DFT results

Calculations on ZrTiSi (I4/mmm) with DFT (r2SCAN) yield a density of states within about 0.2 eV of the Fermi energy of 0.904 states/eV per atom.
Calculations on an AlP3(11-20) slab (R-3m) (10.6 Å thick film) with r²SCAN+rVV10 yield a VBM depth below vacuum of 5.19 eV.
Calculations on a RbK2H2F(001) slab (I4/mmm) (8.4 Å thick film) with HLE17 yield a VBM depth below vacuum of 5.23 eV.
With DFT (r2SCAN), we obtain for a neutral Cs vacancy in elpasolite Cs2NaBiF6 (Fm-3m) (30-atom cell, from the pure elements) a defect formation energy of 5.53 eV.